{"formula": "C10H14Cl2N8O3", "sg": "#2", "xc": "r2SCAN+rVV10", "electron band mass [m0]": 4.90}
{"formula": "MgRb4F6", "sg": "#167", "xc": "r2SCAN meta-GGA", "electron band mass [m0]": 0.56}
{"formula": "Li2FeW2O8", "sg": "P-1", "xc": "r2SCAN+U", "electron band mass [m0]": 7.10}
{"formula": "Ni3Mg2O8", "sg": "#186", "xc": "r2SCAN+U", "electron band mass [m0]": 1.80}
{"formula": "BaB2Te2S6", "sg": "#2", "xc": "r2SCAN+rVV10", "electron band mass [m0]": 1.60}
{"formula": "VNa6H8", "sg": "#225", "xc": "r2SCAN meta-GGA", "electron band mass [m0]": 0.96}
{"formula": "C12H20S6", "sg": "#88", "xc": "r2SCAN+rVV10", "electron band mass [m0]": 4.20}
{"formula": "C7H7N2O8Pr", "sg": "#2", "xc": "r2SCAN+rVV10", "electron band mass [m0]": 6.20}
{"formula": "CrZnO3", "sg": "#15", "xc": "r2SCAN+U", "electron band mass [m0]": 6.50}
{"formula": "ordered Ba0.2Sr0.8H2", "sg": "#166", "xc": "r2SCAN meta-GGA", "electron band mass [m0]": 0.61}
{"formula": "TlSrUBr6", "sg": "P-31c", "xc": "r2SCAN+U", "electron band mass [m0]": 2.70}
{"formula": "Sc3BS6", "sg": "#36", "xc": "r2SCAN meta-GGA", "electron band mass [m0]": 1.00}
{"formula": "InNaK2Cl6", "sg": "#14", "xc": "r2SCAN+rVV10", "electron band mass [m0]": 0.77}
{"formula": "Dy2ZrS5", "sg": "Pnma", "xc": "r2SCAN meta-GGA", "electron band mass [m0]": 0.81}
{"formula": "Fe2TiO5", "sg": "C2/c", "xc": "r2SCAN+U", "electron band mass [m0]": 3.90}
{"formula": "ZrLaO2N", "sg": "#62", "xc": "r2SCAN meta-GGA", "electron band mass [m0]": 0.62}
{"formula": "ordered CuGaTe0.5S1.5", "sg": "#5", "xc": "r2SCAN meta-GGA", "electron band mass [m0]": 0.17}
{"formula": "Zn3TeO6", "sg": "C2/c", "xc": "r2SCAN meta-GGA", "electron band mass [m0]": 0.27}
{"formula": "Al2Ba3N4", "sg": "#15", "xc": "r2SCAN meta-GGA", "electron band mass [m0]": 1.10}
{"formula": "Sn2U2S7", "sg": "#44", "xc": "r2SCAN meta-GGA", "electron band mass [m0]": 13.00}
{"formula": "Na2ZnSn2S6", "sg": "Fdd2", "xc": "r2SCAN+rVV10", "electron band mass [m0]": 0.32}
{"formula": "Cd2Cl3F", "sg": "#12", "xc": "r2SCAN+rVV10", "electron band mass [m0]": 0.44}
{"formula": "DyNd2Na3Te6", "sg": "#12", "xc": "r2SCAN+rVV10", "electron band mass [m0]": 0.44}
{"formula": "SnSr2", "sg": "#225", "xc": "r2SCAN meta-GGA", "electron band mass [m0]": 0.60}
{"formula": "Tl3Pr2TmTe6", "sg": "C2/m", "xc": "r2SCAN+rVV10", "electron band mass [m0]": 0.68}
{"formula": "Tl3BiSc2S6", "sg": "C2/m", "xc": "r2SCAN meta-GGA", "electron band mass [m0]": 0.33}
{"formula": "RuNiLi4O6", "sg": "#5", "xc": "r2SCAN+U", "electron band mass [m0]": 8.90}
{"formula": "AuNaRbAs", "sg": "#11", "xc": "r2SCAN+rVV10", "electron band mass [m0]": 0.20}
{"formula": "YLa4N5", "sg": "#79", "xc": "r2SCAN meta-GGA", "electron band mass [m0]": 0.29}
{"formula": "Ag3SbTe3", "sg": "#148", "xc": "r2SCAN+rVV10", "electron band mass [m0]": 0.22}
{"formula": "FeMg2CaH8", "sg": "#164", "xc": "r2SCAN meta-GGA", "electron band mass [m0]": 0.84}
{"formula": "MoGdO4", "sg": "#141", "xc": "r2SCAN+U", "electron band mass [m0]": 3.10}